Simulation summary

Pb2CdSnS4 (P4mm), +0.5% biaxial strain in the (001) plane; PET-OMat-S (machine-learned potential); strain energy per atom: 0.484 meV/atom; avg. in-plane stress (+ = tension): 0.608 GPa